Calculated properties

- Co2 Gd1 Ir1 Pt2 (Imma): PBEsol formation energy referenced to the P6/mmm phases of GdIr3Pt2 and GdCo3Pt2 -1.333 meV per atom, Poisson's ratio (Voigt–Reuss–Hill average) 0.316, longitudinal sound speed in the polycrystalline material 4.379 km s⁻¹, transverse sound velocity v_t of the polycrystalline aggregate 2.273 km s⁻¹, Θ_D (elastic) 301.9 K